Computed values

1. reaction cyclo[C(C)CCC(CC)CHCH]* → cyclo[C(C)CCC(C)CHCH]* + C* on Ru(10-15): rev-vdW-DF2 breaking C–C bond length in the transition state 2.00 Å, abs(ν_imag) at the TS, rigid slab 363 cm^-1, net Bader charge on the adsorbate in the activated complex -2.04 e, ZPE correction to the forward barrier -0.05 eV